DFT results

transition-state theory on ωB97M-V//r2SCAN+rVV10 predicts that the reaction Mo(cht)(CO)3 → Mo(cht)(CO)2* + CO (Mo(cht)(CO)3 = tricarbonyl(cycloheptatriene)molybdenum) on a-HfO2 with a surface OH coverage of 6.7 per nm² (1.19 nm² cell, gas at 10 Pa) (remark: r2SCAN+rVV10 missed its lab check on sticking probabilities; one patch of a glass that a learned potential made; the saddle may be that of another motion) has a kB T² d ln k/dT for the reaction from the adsorbed state at 250 °C of 1.45 eV, a log10[k(250 °C)/s⁻¹] for the adsorbed precursor state reacting of -1.9, a log kb (base 10, backward reaction, s⁻¹) at 250 °C of 4.9 and a log10 of the reaction probability per surface collision at 250 °C of -9.2.

transition-state theory on HSE06-D3(BJ)//r2SCAN+rVV10 predicts that the reaction C5H10F3OSi* + H* → C5H11F3OSi at a full inhibitor layer of (dimethylamino)dimethyl(3,3,3-trifluoropropyl)silane (bound by SiMe2(C2H4CF3)(NMe2) + H* → SiC5H10F3* + C2H7N; 2.1 per nm²) on amorphous SiO2 with 4.1 OH per nm² (1.45 nm² cell) (remark: r2SCAN+rVV10 missed its lab check on layers' densities and losses; no saddle was found; one patch of a glass that a learned potential made; the reference surface relaxed to a lower form; the slab has a lower form) has a log10 of the site-normalised net rate (s⁻¹) at 150 °C, parallel reactions not considered of -13.8, a log10 of the site-normalised net rate (s⁻¹) at 250 °C, parallel reactions not considered of -7.5, a log10 of the site-normalised net rate (s⁻¹) at 350 °C, parallel reactions not considered of -3.2 and a log10 of the site-normalised net rate (s⁻¹) at 450 °C, parallel reactions not considered of -0.2.

transition-state theory on r2SCAN+rVV10 predicts that the reaction Cu(dmap)2 → Cu(dmap)* + dmap* (Cu(dmap)2 = bis(1-dimethylamino-2-propoxo)copper) on Cu(111) (clean surface) (1.48 nm² cell, gas at 10 Pa) (remark: this method missed its lab check on sticking probabilities; a higher saddle may lie on the way; a lower, reacted state exists) has a kB T² d ln k/dT for the reaction from the adsorbed state at 250 °C of 0.49 eV, a log10 of the forward prefactor in s⁻¹ at 250 °C, with the adsorbed state as the initial state of 12.9, a log10[k(250 °C)/s⁻¹] for the adsorbed precursor state reacting of 8.1, a log kb (base 10, backward reaction, s⁻¹) at 250 °C of 4.4 and a log10 of the forward rate per site in s⁻¹ at 250 °C, ignoring the reverse reaction of 4.1.

r2SCAN+rVV10 gives the reaction [C8H17O3P]H* + MoCl5 → [C8H17O3P]MoCl4* + HCl at a full inhibitor layer of octylphosphonic acid (bound by OctPO3H2 → PC8H18O3* + ½ H2; 5.0 per nm²), less one molecule per cell, on clean TiN(100) (1.78 nm² cell) (remark: an unconfirmed saddle) a partial charge of the reacting O atom at the transition state from Bader analysis of -1.48 e, a partial charge of the reacting H atom at the transition state from Bader analysis of 0.56 e, a partial charge of the reacting Mo atom at the transition state from Bader analysis of 1.69 e and a partial charge of the reacting Cl atom at the transition state from Bader analysis of -0.63 e.

transition-state theory on rev-vdW-DF2//r2SCAN+rVV10 gives TaCl5 adsorbed on a full inhibitor layer of aniline (bound by aniline → C6H6N* + ½ H2; 2.7 per nm²) on bare W(110) (1.48 nm² cell) (remark: not checked against measurements; with estimated vibrations) an activation energy of non-dissociative desorption at 400 °C (Arrhenius) of 0.91 eV, a 250 °C rate constant for desorption as the intact molecule, as log10(k/s⁻¹) of 9.0, a 400 °C rate constant for desorption as the intact molecule, as log10(k/s⁻¹) of 11.0 and a 550 °C rate constant for desorption as the intact molecule, as log10(k/s⁻¹) of 12.2.

rev-vdW-DF2//r2SCAN+rVV10 predicts that bis(ethylcyclopentadienyl)ruthenium adsorbed on a full inhibitor layer of benzoic acid (bound by PhCOOH → C7H5O2* + ½ H2; 1.9 per nm²) on Ru(0001) (clean surface) (1.57 nm² cell) (remark: not checked against measurements) has an energy change on adsorption of the intact molecule (negative if bound) of -0.84 eV.